Computed values

compound	symmetry	system	functional	remark	result
AlAuClBr₃	-	iodine atom occupying a bromine lattice site (site 2 of 3) in a sheet, substituted fraction x = 1/18	HSEsol	doubtful	electron affinity 3.13 eV
Hf₄C₂AsS (112̄0)	P6̄m2, #187	6.7 Å thick film	HSE	-	density of states within about 0.2 eV of the Fermi level 0.262 states/eV per atom
Bi₂Sr₄Sb	I4̄2d, #122	neutral strontium self-interstitial, 28-atom supercell, elemental reference states	GGA-PBEsol	-	formation energy 0.46 eV
AlZnFe₂	P4/mmm, #123	neutral zinc monovacancy, simulation box of 32 atoms	HSE	doubtful	net spin moment of the cell 44.8 μB